Calculated properties

chalcopyrite BeSnP2 by DFT (r2SCAN) => Frohlich mass (hole) 0.38 m_0, Fröhlich effective mass for electrons 0.42 m_0
delafossite AgAlO2 (R-3m) by DFT (r2SCAN) => Frohlich mass (hole) 2.0 m_0, Fröhlich effective mass for electrons 0.60 m_0
indium aluminum antimonide (In7AlSb8) (F-43m, cubic) by DFT (r2SCAN) => Frohlich mass (hole) 0.34 m_0, Fröhlich effective mass for electrons 0.024 m_0
orthorhombic-I HfO2 (Pbca, orthorhombic) by DFT (r2SCAN) => Frohlich mass (hole) 3.9 m_0, Fröhlich effective mass for electrons 1.3 m_0
schafarzikite-type MgSb2O4 by DFT (r2SCAN) => Frohlich mass (hole) 2.2 m_0, Fröhlich effective mass for electrons 1.5 m_0
cadmium zinc telluride (Cd7ZnTe8) (F-43m, cubic) by DFT (r2SCAN) => Frohlich mass (hole) 0.57 m_0, Fröhlich effective mass for electrons 0.096 m_0
BeCdSn2P4 (I-4) by DFT (r2SCAN) => Frohlich mass (hole) 0.36 m_0, Fröhlich effective mass for electrons 0.27 m_0
anhydrite (CaSO4) by DFT (r2SCAN) => Frohlich mass (hole) 4.8 m_0, Fröhlich effective mass for electrons 0.53 m_0